## a (001) superlattice of perovskite SrTiO3 and SrZrO3, 2 and 2 cation planes in turn, stress-free, space group Pmc21, pseudocubic axes a ≤ b
PBEsol on r2SCAN+rVV10 geometries results
remark: not checked against measurements
average zirconium Born charge along a: 6.01 e
average Z*bb(Zr): 6.01 e
mean Zr Born charge Z* parallel to the c axis: 6.46 e
average oxygen Born charge along a: -2.80 e
average Z*bb(O): -2.80 e
mean O Born charge Z* parallel to the c axis: -2.92 e